DFT results

[CCSD(T)//ωB97X-D3(BJ)] the gas-phase dissociative electron attachment e⁻ + SeBr3 → SeBr2 + Br⁻ (remark: not checked against measurements): thermochemical threshold energy at 0 K = -2.69 eV
[DFT-r2SCAN] scandium vacancy on the (100) surface of AuCu3-type Al3Sc with mixed Al/Sc termination, lowest-energy termination, no surface reconstruction (remark: not checked against measurements; uses lower magnetic states in which it wasn't relaxed): effective formation energy (against the bulk, stoichiometric crystal at 300 °C) = 0.56 eV
[HSE06 on r²SCAN geometries] amorphous InGaZnO4 (cooled at 3 K/ps), O atom (bonded to 1 In, 1 Ga and 1 Zn; 2.65 Å from the defect) at an O vacancy holding two H (charge +2; as one H on metal and a hydroxyl; the missing O was bonded to 1 In, 1 Ga and 2 Zn; nearest metals Ga at 1.9 Å, Zn at 2.1 Å, Zn at 2.5 Å, In at 2.6 Å and Ga at 3.5 Å) (remark: such values missed their lab check; a learned potential made the glass; includes a lasting rearrangement of the glass): quadrupole coupling C_Q of ¹⁷O = 6.38 MHz
[harmonic transition-state theory on rev-vdW-DF2] the reaction CHNC(CH3)NC* + O* → CNC(CH3)NC* + OH* on Ru(10-15) (remark: this method missed its lab check on barriers): log10 of the forward rate constant in s⁻¹ (200 °C, per site at unit coverages) = -1.6, log10 of the forward rate constant in s⁻¹ (300 °C, per site at unit coverages) = 1.2, log10 of the forward rate constant in s⁻¹ (400 °C, per site at unit coverages) = 3.1, log10 of the backward rate constant in s⁻¹ (300 °C, per site at unit coverages) = -0.5